Simulation summary

When a shorted metal-ferroelectric-metal structure of Pca2_1 Hf0.5Zr0.5O2(001) with N-terminated TiN(111) as top and bottom electrodes (8 cation planes thick, ordered alloy, rock-salt TiN strained to fit the film, abrupt single-domain model, polarization counted from cubic fluorite, with 1/2 O added for each outermost cation at its top interface, polarized toward the top interface, at the interface that the polarization points away from) is calculated with r2SCAN+rVV10 (remark: not checked against measurements; an electrode reconstructed), the areal density of Zr(film)–Ti(electrode) contacts is 5.0 per nm², the shortest distance from a film zirconium atom to an electrode titanium atom is 3.28 Å and the avg. contact length, film Zr to electrode Ti is 3.64 Å.